DFT results

| formula | space group | functional | result |
|---|---|---|---|
| PbInBrF2 | P2_1/m | r²SCAN+rVV10 shifted to the HSE06 gap | refractive index at 589 nm (at 18° from a) 2.19; refractive index at 589 nm (along b) 2.21; refractive index at 589 nm (at 34° from c) 2.25 |
| C17H11IN6 | Cc | r²SCAN+rVV10 shifted to the HSE06 gap | refractive index at 589 nm (along b) 2.09; refractive index at 589 nm (at 28° from c) 2.14; refractive index at 589 nm (at 51° from a) 2.38 |
| Rb3CePu2O9 | Cm | r²SCAN shifted to the HSE06 gap | refractive index at 589 nm (at 33° from a) 2.20; refractive index at 589 nm (along b) 2.47; refractive index at 589 nm (at 34° from c) 2.63 |
| CsMgMoF6 | Imma | r²SCAN+U shifted to the HSE06 gap | refractive index at 589 nm (along a) 1.54; refractive index at 589 nm (along b) 1.53; refractive index at 589 nm (along c) 1.53 |